According to GAM, tetragonal magnesium zinc nitride Mg<sub>2</sub>ZnN<sub>2</sub>(100) (space group I4/mmm, tetragonal) (7.8-Å-thick slab) has a work function φ of 3.5 eV.
At the HSEsol level, monoclinic thallium indium fluoride TlInF<sub>3</sub>(110) (space group C2/m, monoclinic) (12.5-Å-thick slab) shows a calculated E<sub>g</sub> (direct) of 3.472 eV.
At the OFR2 level, a neutral O interstitial in PbSn3Se4 (space group Cmmm) (32-atom cell, from the pure elements) (remark: doubtful: it includes the strain energy of another functional's geometry) shows a ΔE<sub>f</sub> of -0.9 eV.
At the DFT-r2SCAN level, orthorhombic La-Pt-Ga compound LaPtGa<sub>2</sub>(100) (space group Cmcm, orthorhombic) (8.7-Å-thick slab) shows an average nearest-neighbour interatomic distance of 2.645 angstrom, a film thickness measured between the outermost atomic centers of 6.842 angstrom and a minimum interatomic distance of 2.460 angstrom.
According to SOGGA, the (110) surface of HfRhCuZn (space group F-43m) (8.7 Å film) has a DOS within ~0.2 eV of E<sub>F</sub> of 0.520 states/eV per atom.
At the DFT-PBEsol level, cubic W-Mn-Fe-Al compound WMnFeAl(110) (space group F-43m, cubic) (6.2-Å-thick slab) shows a work function φ of 4.9 eV.
At the DFT-PBEsol level, orthorhombic cobalt gallium carbide Co<sub>5</sub>GaC<sub>2</sub> (space group Immm, orthorhombic) (remark: not the ground state) shows a bulk modulus K of 257 GPa.
According to DFT-r2SCAN, a neutral vacancy on the manganese sublattice in stannite-type InMn<sub>2</sub>CuSe<sub>4</sub> (space group I-42m, tetragonal) (relative to the pure elements, supercell of 32 atoms) has a ΔE<sub>f</sub> of 2.7 eV.